Calculated properties

- Hg1 Mn1 S1 Se1 (#8): DFT-PBEsol volume 24.8 Å^3/atom
- Sc5Al3 (I4/mcm): DFT-PBEsol calculated band-gap energy 0.00 eV